* monoclinic zirconium(IV) oxide, H at an interstitial site, charge -1, C1 symmetry, local vibrational mode: the 3rd highest of 3: HSE06 at r2SCAN's lattice vibrational frequency in the harmonic approximation 970 cm^-1
* the gas-phase dissociative ionization e⁻ + Si(NMe2)2(OH) → Si(NMe2)(OH)⁺ + NMe2 + 2 e⁻: B2GP-PLYP-D3(BJ)//ωB97X-D3(BJ) (remark: not checked against measurements) reaction threshold energy from thermochemistry at 0 K 10.03 eV